DFT results

Within LDA, half-Heusler TiPtGe in F-43m (-0.75% uniaxial strain along [110]) is found to have a directional harmonic mean hole mass ⟨1/mh*⟩⁻¹ of 0.677 m_e, an elastic strain energy of 0.560 meV per atom and a uniaxial stress σ (positive in tension) of -1.349 GPa.

B5N4P in Imm2 was studied in WC (remark: doubtful: it includes the strain energy of another functional's geometry), where its ΔHf equals -1.0 eV/atom.

Within PBEsol, HfSnGe2O8 in No. 12 is found to have a volume per atom of 11 Å3/atom.

Within HSE06, Al2CS in No. 122 is found to have a calculated lowest direct bandgap of 2.530 eV and a directional harmonic mean hole mass ⟨1/mh*⟩⁻¹ of 0.496 m_e.